P on Si's site next to P on Si's site in HfSiO4 [I41/amd] (charge -1, spin 1/2, about C1 symmetry, nucleus: O with 1 P at 1.58 Å and 2 Hf at 2.17 to 2.35 Å, 3.15 Å from the atom with the most spin) was studied in PBEsol on HSE06 geometries (remark: this charge is never the stable one), where its ¹⁷O isotropic hyperfine coupling constant equals -20.1 MHz, its anisotropic part b of the ¹⁷O hyperfine interaction (A∥ = a_iso + 2b) equals -2.82 MHz, its ¹⁷O quadrupole coupling constant equals -5.14 MHz and its N↑ − N↓ in the atom's Voronoi cell equals 0.021 electrons.